First-principles data

At the DFT-PBE level, rhombohedral ordered In<sub>0.8</sub>Ga<sub>0.2</sub>P<sub>0.6</sub>Sb<sub>0.4</sub> [R3m, #160] shows a calculated band gap of 0.0 eV. At the DFT-PBE level, orthorhombic CaPbZr<sub>2</sub>O<sub>6</sub> [Amm2, #38] (at 16 GPa) shows a calculated band gap of 3.0 eV. When unstrained W2C (orthorhombic, Pbcn) is measured, the band gap is 0 eV (metallic, no gap). At the DFT (LDA) level, W2C [P-31m] (-1.5% biaxial strain in the (0001) plane) shows a calculated band gap of 0.0 eV. At the DFT-PBE level, tetragonal TiSiO<sub>4</sub> [I4<sub>1</sub>md, #109] shows a calculated band gap of 1.6 eV.